[GGA-PBEsol] beta-OsP4: volume = 15.5 Å³ per atom
[r2SCAN meta-GGA] V6MoAl (No. 200), In atom occupying an Al lattice site, 1 in 4: lattice constant a = 4.816 Å, mean distance from the doped site to its 12 nearest neighbours = 2.758 Å, change in volume per atom = 1.225 %
[r2SCAN+D3(BJ)] IrPS3Se (No. 2), Bi atom occupying a Se lattice site, 1 in 6: substitution energy = 1.56 eV
[GGA-PBEsol] AgAuS2 (C2/m), (010) surface, 3.6 Å film: surface energy = 0.54 J/m²
[TM] Zr2TiCN2 (No. 156), Sn atom occupying a Zr lattice site (next to 3 C and 3 N), 1 in 8 (remark: doubtful: it includes the strain energy of another functional's geometry): substitution energy = 5.48 eV
[r2SCAN+rVV10] SrPb2I2Br4 (No. 6): bulk modulus = 14 GPa
[MACE-MPA-0 (machine-learned potential)] SrLa5Ag6 (No. 65) (remark: without LO-TO splitting): highest zone-center phonon frequency = 106 cm⁻¹
[r2SCAN meta-GGA] (110)-oriented IrPt8 surface (No. 139), 17.6 Å film: density of states within about 0.2 eV of the Fermi level = 1.692 states/eV per atom